Computed values

Crystal & System & Method & Remark & FWHM at 0 K of the luminescence from electron capture by a centre of charge +1 [eV] & Luminescence band width at 0 K for capture of a hole by the defect with charge 0 [eV] \\
\hline
diamond cubic silicon & Au–S complex ($\mathrm{Au_{Si}}$–$\mathrm{S_{Si}}$), M$_{tot}$ = 2 μ_B at q = +1, M$_{tot}$ = 1 μ_B at q = 0 & HISS & the spin is unsure; such values missed their lab check & 0.11 & 0.13 \\